DFT results

wurtzite aluminum nitride in P6_3mc, No. 186, antisite nitrogen on the aluminum sublattice, total magnetic moment 1 μB for q = +1 and 0 μB for q = 0 by r²SCAN -> ΔQ in the one-dimensional configuration coordinate diagram (+1/0) 2.61 amu^½ Å, maximum atomic displacement between charge states +1 and 0 0.64 Å
InGaZnO4 in the amorphous phase, H atom (neighbours Ga at 1.61 Å (which has 3 O), Zn at 1.94 Å (4 O); nearest O at 2.64 and 2.75 Å) at an O vacancy holding one H (charge +1; as H on metal; the missing O was bonded to 1 In, 1 Ga and 2 Zn; nearest metals Ga at 1.9 Å, Zn at 2.3 Å, Zn at 2.4 Å, In at 2.5 Å and Zn at 3.2 Å) by HSE06 on r2SCAN geometries (remark: such values missed their lab check, which had only other elements; a learned potential made the glass) -> electric quadrupole coupling constant C_Q of the ²H nucleus 0.071 MHz, η_Q 0.18